Simulation summary

We ran GGA-PBEsol on Y$_3$LuO$_6$ in R3, no. 146 and found that its crystal density is 6.352 g/cc, its average nearest-neighbor distance ⟨d$_{NN}$⟩ is 2.203 Å, its unit cell dimension a is 5.718 Å, its c-axis lattice parameter is 14.89 Å, its average distance between Y and its 6 nearest neighbours is 2.279 Å and its average distance between Lu and its 6 nearest neighbours is 2.234 Å.

We ran MACE-MPA-0 (machine-learned potential) on a neutral interstitial Li atom (Li$_\text{i}$) in LaOI in P4/nmm, no. 129 (vs. pure elements, 24 atoms/cell) and found that its defect formation enthalpy ΔH$_f$ is -0.3 eV.

When HfGeO4 in Cmmm is calculated with HSE06@PBE, the computed max. energy gap near E$_F$ is 3.185 eV and the computed E$_{gap}$ (HOMO-LUMO) is 3.185 eV.

When ScInO$_3$ in R$\bar{3}$, no. 148 is calculated with GGA-PBEsol, the harmonic average of the effective mass of holes over crystal directions is 1.776 m0, the shear modulus (VRH average) is 72.46 GPa, the Hill-averaged Young's modulus is 191.3 GPa, the C$_{11}$ is 301.8 GPa and the C$_{12}$ is 157.3 GPa.

When ordered Al$_{0.5}$In$_{0.5}$P in P$\bar{4}$m2, no. 115 is calculated with MS2 (remark: doubtful: it includes the strain energy of another functional's geometry), the formation energy referenced to the F$\bar{4}$3m phases of InP and AlP is 14.44 meV/atom.

We ran PBE+rVV10L on a freestanding sheet of WSeTe in P$\bar{3}$m1, no. 164 (1-layer-thick film) and found that its computed smallest valence-to-conduction band gap at the same k-point is 1.402 eV.

When the (10$\bar{1}$0) face of InGa$_5$As$_6$ in P31m, no. 157 (6.1-Å-thick slab) is calculated with HSE06@PBE, the computed smallest valence-to-conduction band gap at the same k-point is 2.038 eV.

When the (001) surface of PdNiGe in P4/nmm (12.4 Å film) is calculated with GGA-PBE (remark: doubtful: it includes the strain energy of another functional's geometry), the surface formation energy is 1.0 J/m2.

We ran MACE-MPA-0 (machine-learned potential) on the (100) face of SrAl$_4$ in I4/mmm, no. 139 (4.4-Å-thick slab) and found that its surface formation energy is 0.9 J/m2.

When a neutral W vacancy defect (Vac$_\text{W}$) (site 2 of 2) in a sheet of W$_2$MoS$_6$ (periodic cell with 27 atoms) is calculated with revPBE (remark: doubtful: the moment doesn't fit the electron count, so bands are partly filled on this k-mesh), the net magnetic moment of the simulation cell (spin only) is 0.893 μB and the largest local magnetic moment (spin contribution) is 0.107 μB.

When the (010) face of ordered Cd$_{0.25}$Zn$_{0.75}$O in Cm, no. 8 (5.0-Å-thick slab) is calculated with GGA-PBE (remark: doubtful: it includes the strain energy of another functional's geometry), the surface formation energy is 1.0 J/m2.

When the (001) face of rock-salt ZnO in Fm$\bar{3}$m, no. 225 (6.4-Å-thick slab) is calculated with GGA-PBE, the ionisation energy is 5.1 eV. When ZnO (P63mc) is measured, the ionisation energy is 8 eV (approximate).